Computed values

Q: What does r²SCAN+D3(BJ)-ATM give for Nb2GaC in #166?
A: The mean density of states in a window of roughly ±0.2 eV centred on E_F is 0.433 states/eV per atom and the ⟨v_F⟩ is 5.041 10⁵ m/s.

Q: What does r²SCAN+D3(BJ) give for a neutral silver antisite on the zirconium site (Ag_Zr) in MgZrPdAg in #216 (32-atom cell, chemical potentials of the pure elements)?
A: The formation energy is 0.87 eV.